Simulation summary

DFT (LDA) gives the (11-20) facet of Zr2AlC (space group R-3m, no. 166) (8.2 Å thick) (remark: doubtful: it includes the strain energy of another functional's geometry) a surface energy of 2.4 J m-2.
DFT-HSE06 gives the (110) facet of Y4Au3Zn (space group P4/mmm, no. 123) (7.5 Å thick) (remark: doubtful: it includes the strain energy of another functional's geometry) a surface energy of 1.1 J m-2.